We ran PBEsol on a single Ni adatom on the Ta(100) surface (remark: the same calculation in r2SCAN+rVV10 missed its lab check on metal adatoms) and found that its E_ads (vs. isolated atom, negative = bound) is -5.884 eV.
We ran r²SCAN+rVV10 on a single N adatom on Re(0001) (remark: not checked against measurements) and found that its E_ads (vs. isolated atom, negative = bound) is -6.510 eV.
When an isolated tantalum adatom on the (111) surface of platinum subjected to 3% tensile biaxial strain is calculated with PBEsol (remark: the same calculation in r2SCAN+rVV10 missed its lab check on metal adatoms), the E_ads (vs. isolated atom, negative = bound) is -9.290 eV.
We ran r²SCAN+rVV10 on a single Nb adatom on Mo(211) (remark: this method missed its lab check on metal adatoms; the slab's magnetism may be an artefact) and found that its E_ads (vs. isolated atom, negative = bound) is -6.401 eV.